- bare TiN(100), reaction [C4H9S]* + ZrCp(NMe2)3 → NMe2* + [C4H9S]Zr(C5H5)(NMe2)2 (ZrCp(NMe2)3 = (cyclopentadienyl)tris(dimethylamido)zirconium) at a full inhibitor layer of butanethiol (bound by BuSH → C4H9S* + ½ H2; 5.6 per nm²), 1.78 nm² cell: optB88-vdW//r2SCAN+rVV10 (remark: not checked against measurements; a structure isn't fully relaxed; from a constrained structure, not a true saddle; the reference layer relaxed to a lower form) transition-state energy (relative to the separated reactants) 7.01 eV, activation barrier (from the adsorbed state) 7.77 eV
- OH-terminated monoclinic HfO2(-111) (2.3 terminal and 2.3 bridging OH nm⁻²), reaction O-[C3H9Si]* + MoO2Cl2 → O-MoOCl2(O[C3H9Si])* at a full inhibitor layer of (dimethylamino)trimethylsilane (bound by SiMe3(NMe2) + H* → SiC3H9* + C2H7N; 3.1 per nm²), less one molecule per cell,, surface cell area 1.31 nm²: r2SCAN+rVV10 (remark: not checked against measurements; a higher saddle may lie on the way; the reference layer relaxed to a lower form) transition-state energy (relative to the separated reactants) -1.28 eV, activation barrier (from the adsorbed state) 0.82 eV